Formula; Case; Functional; Effective coordination number (ECN) of Al; Mean bond distance of Al to its bonded neighbours [Å]; Effective coordination number (ECN) of Hf; Mean bond distance of Hf to its bonded neighbours [Å]; Effective coordination number (ECN) of Nb; Mean bond distance of Nb to its bonded neighbours [Å]
polar Pca2₁ HfO2 with cation-site fractions of 6.25% Al and 6.25% Nb; in-plane lattice fixed to the polar phase's (001) plane at 0% biaxial strain, most stable orientation of this phase, one Hf28Al2Nb2O64 special quasirandom structure; r²SCAN+rVV10; 5.7; 1.960; 6.6; 2.124; 6.4; 2.036